First-principles data

Task: estimate the r2SCAN ΔSCF on r2SCAN+rVV10 geometries result for a C atom (in CO; bonded to O, and to Ir of the surface) of reacted Cr(CO)6 (split into C4CrO4 (on Ir), CO2 (with O from the slab, with no bond to the surface) and CO (on Ir)) on p(2×2)-O/Ir(111) (0.25 ML, fcc hollow) (at a coverage of 0.98/nm²) (remark: not checked against measurements; other products may be lower).
Answer: core-level C 1s binding-energy shift (relative to C bonded to O and Cr in gaseous Cr(CO)6, after adding the adsorbate-free surface's work function) -1.73 eV, initial-state part of the C 1s shift (relative to C bonded to O and Cr in gaseous Cr(CO)6, after adding the adsorbate-free surface's work function) 0.78 eV and final-state (screening) part of the C 1s shift (relative to C bonded to O and Cr in gaseous Cr(CO)6, after adding the adsorbate-free surface's work function) -2.51 eV

Task: estimate the PBEsol ΔSCF on r2SCAN+rVV10 geometries result for a C atom (in C2H6N; bonded to 3 H and N; one of 2 alike) of the adsorbed product of the step Hf(NMe2)4 → Hf(NMe2)3* + NMe2* on Ge(100)-p(2×2) (clean, buckled dimers) (at a coverage of 0.78/nm²) (remark: not checked against measurements; the product may have lower forms).
Answer: core-level C 1s binding-energy shift (relative to C bonded to 3 H and N in gaseous Hf(NMe2)4, a mean over 8 such atoms) -0.95 eV

Task: estimate the r2SCAN ΔSCF on r2SCAN+rVV10 geometries result for a C atom (in C4H10O3P; bonded to 2 H and 2 C; one of 2 alike) of reacted BuPO3H2 (split into C4H10O3P (on Zr) and H (on O)) on hydroxylated monoclinic ZrO<sub>2</sub>(-111) surface (4.5 bridging OH/nm²) (at a coverage of 0.75/nm²) (remark: not checked against measurements; other products may be lower).
Answer: core-level C 1s binding-energy shift (relative to C bonded to 2 H and 2 C in gaseous BuPO3H2, a mean over 2 such atoms) -0.81 eV, initial-state part of the C 1s shift (relative to C bonded to 2 H and 2 C in gaseous BuPO3H2, a mean over 2 such atoms) -0.03 eV and final-state (screening) part of the C 1s shift (relative to C bonded to 2 H and 2 C in gaseous BuPO3H2, a mean over 2 such atoms) -0.78 eV

Task: estimate the PBEsol ΔSCF on r2SCAN+rVV10 geometries result for a C atom (bonded to 3 H and Si; one of 2 alike) of intact adsorbed SiMe2Cl2 on amorphous HfO<sub>2</sub> surface with OH at an areal density of 6.7 nm⁻² (at a coverage of 0.84/nm²) (remark: not checked against measurements; one small patch, and a learned potential made the glass; at best metastable, as a reacted form is lower; a bond of the surface opens).
Answer: core-level C 1s binding-energy shift (relative to C bonded to 3 H and Si in gaseous SiMe2Cl2) -1.61 eV

Task: estimate the r2SCAN ΔSCF on r2SCAN+rVV10 geometries result for a C atom (in C2H5; bonded to 2 H and C, and to O of the surface) of reacted GaEt3 (split into C4H10Ga (on O) and C2H5CuO (with CuO from the slab, with no bond to the surface)) on bare (111) face of Cu<sub>2</sub>O (at a coverage of 0.81/nm²) (remark: not checked against measurements; another termination may be more stable; the surface is metastable, as it has a lower form; includes a rearrangement of the slab; other products may be lower).
Answer: core-level C 1s binding-energy shift (relative to C bonded to 2 H, C and Ga in gaseous GaEt3) 1.50 eV, initial-state part of the C 1s shift (relative to C bonded to 2 H, C and Ga in gaseous GaEt3) 2.59 eV and final-state (screening) part of the C 1s shift (relative to C bonded to 2 H, C and Ga in gaseous GaEt3) -1.09 eV

Q: What does PBEsol ΔSCF on r2SCAN+rVV10 geometries give for a C atom (bonded to 3 H and Si; one of 2 alike) of intact adsorbed SiMe2(OMe)2 on bare Cu(111) (coverage 1.14 per nm²) (remark: not checked against measurements; the hole is probably overscreened in this small cell)?
A: The core-level C 1s binding-energy shift (relative to C bonded to 3 H and Si in gaseous SiMe2(OMe)2, after adding the adsorbate-free surface's work function) is -0.30 eV.

Q: What does HSE06 ΔSCF on r2SCAN+rVV10 geometries give for a C atom (bonded to 2 H, N and C; C-N 1.49 Å, C-C 1.52 Å) of intact adsorbed SiH2(NEt2)2 on pristine β-Si<sub>3</sub>N<sub>4</sub>(0001) (at a coverage of 0.67/nm²) (remark: not checked against measurements; the surface is metastable, as it has a lower form; partly dissociated, with a bond stretched by over 18%; at best metastable, as a reacted form is lower)?
A: The core-level C 1s binding-energy shift (relative to C bonded to 2 H, N and C in gaseous SiH2(NEt2)2) is -0.38 eV.

Task: estimate the PBEsol ΔSCF on r2SCAN+rVV10 geometries result for a C atom (bonded to H, O and 2 C; one of 4 alike) of intact adsorbed Ti(OiPr)4 on clean (001) face of TiSi<sub>2</sub> in the C54 structure (at a coverage of 0.64/nm²) (remark: not checked against measurements; the thin slab distorts; the surface is metastable, as it has a lower form).
Answer: core-level C 1s binding-energy shift (relative to C bonded to H, O and 2 C in gaseous Ti(OiPr)4, after adding the adsorbate-free surface's work function) -1.52 eV

Q: What does PBEsol ΔSCF on r2SCAN geometries give for a defect pair of substitutional Ge on the Si site and substitutional Ti on the Si site (GeSi–TiSi) in 4H-SiC (space group #186) (4H polytype, charge 0, on the Si site with 4 C at 1.89 to 1.90 Å and the Si site with 4 C at 1.88 to 1.89 Å, atom: C with 2 Si at 1.86 Å, 1 Ge at 1.95 Å and 1 Ti at 2.01 Å, 2.0 Å from the defect) (remark: such values missed their lab check)?
A: The core-level C 1s binding-energy shift (relative to the same site in the perfect crystal) is -0.34 eV and the core-level C 1s binding-energy shift (relative to the mean over C's sites in the perfect crystal) is -0.31 eV.

Q: What does HSE06 ΔSCF on r2SCAN+rVV10 geometries give for a C atom (in C11H20O2; bonded to 4 C; one of 2 alike) of reacted 2,2,6,6-tetramethyl-3,5-heptanedione (enol) (turned into C12H23O2 (with CH3 from the slab, on Si)) on amorphous SiO<sub>2</sub> surface with Si-CH<sub>3</sub> species at an areal density of 4.1 nm⁻² (at a coverage of 0.34/nm²) (remark: not checked against measurements; one small patch, and a learned potential made the glass; other products may be lower)?
A: The core-level C 1s binding-energy shift (relative to C bonded to 4 C in gaseous Hthd, a mean over 2 such atoms) is -1.15 eV.

Q: What does r2SCAN ΔSCF on r2SCAN+rVV10 geometries give for a C atom (in C3H9Si; bonded to 3 H and Si; C-Si 1.87 Å) of the adsorbed product of the step SiMe3(NMe2) → SiMe3* + NMe2* on clean (110) face of TiO<sub>2</sub> in the rutile structure (at a coverage of 0.87/nm²) (remark: not checked against measurements; the product may have lower forms)?
A: The core-level C 1s binding-energy shift (relative to C bonded to 3 H and Si in gaseous SiMe3(NMe2)) is 0.11 eV.

Q: What does HSE06 ΔSCF on r2SCAN+rVV10 geometries give for a C atom (in C5H3F6O2; bonded to 3 F and C; one of 2 alike) of reacted hexafluoroacetylacetone (enol) (turned into C5H3F6O2 (with H from the slab, on Si)) on Si(100)-(2×1):H with H–Si–Si–H dimers (at a coverage of 0.85/nm²) (remark: not checked against measurements; other products may be lower)?
A: The core-level C 1s binding-energy shift (relative to C bonded to 3 F and C in gaseous Hhfac, a mean over 2 such atoms) is -1.95 eV.

Q: What does PBEsol ΔSCF on r2SCAN+rVV10 geometries give for a C atom (in C6H18HfN3; bonded to 3 H and N; C-N 1.45 Å; one of 5 alike) of the adsorbed product of the step Hf(NMe2)4 → Hf(NMe2)3* + NMe2* on pristine Ru(0001) (at a coverage of 0.99/nm²) (remark: not checked against measurements; the product may have lower forms; the hole is probably overscreened in this small cell; a charge-transfer final state, so the main line may lie higher)?
A: The core-level C 1s binding-energy shift (relative to C bonded to 3 H and N in gaseous Hf(NMe2)4, a mean over 8 such atoms, after adding the adsorbate-free surface's work function) is 0.56 eV.

Task: estimate the RPBE ΔSCF on r2SCAN+rVV10 geometries result for a C atom (bonded to H, 2 C and Zr; one of 5 alike) of intact adsorbed ZrCp(NMe2)3 on clean NiSi(010) (Pnma setting, b the shortest axis) (at a coverage of 0.44/nm²) (remark: not checked against measurements; the thin slab distorts; the surface is metastable, as it has a lower form; partly dissociated, with a bond stretched by over 18%; a charge-transfer final state, so the main line may lie higher).
Answer: core-level C 1s binding-energy shift (relative to C bonded to H, 2 C and Zr in gaseous ZrCp(NMe2)3, after adding the adsorbate-free surface's work function) -0.37 eV

Task: estimate the r2SCAN ΔSCF on r2SCAN+rVV10 geometries result for a C atom (bonded to 3 C and Pt) of intact adsorbed Pt(MeCp)Me3 on F-terminated amorphous Al<sub>2</sub>O<sub>3</sub> (7.2 F nm⁻²) (at a coverage of 0.90/nm²) (remark: not checked against measurements; one small patch, and a learned potential made the glass; the surface is metastable, as it has a lower form).
Answer: core-level C 1s binding-energy shift (relative to C bonded to 3 C and Pt in gaseous Pt(MeCp)Me3) 0.78 eV, initial-state part of the C 1s shift (relative to C bonded to 3 C and Pt in gaseous Pt(MeCp)Me3) 1.62 eV and final-state (screening) part of the C 1s shift (relative to C bonded to 3 C and Pt in gaseous Pt(MeCp)Me3) -0.84 eV

Q: What does HSE06 ΔSCF on r2SCAN+rVV10 geometries give for a C atom (bonded to H, O and C, and to N of the surface) of intact adsorbed MeCHO on amorphous Si<sub>2</sub>N<sub>2</sub>O surface bearing 1.7 NH<sub>2</sub>, 3.4 OH and 3.4 NH nm⁻² (at a coverage of 0.85/nm²) (remark: not checked against measurements; one small patch, and a learned potential made the glass; the surface is metastable, as it has a lower form; at best metastable, as a reacted form is lower)?
A: The core-level C 1s binding-energy shift (relative to C bonded to H, O and C in gaseous MeCHO) is -1.39 eV.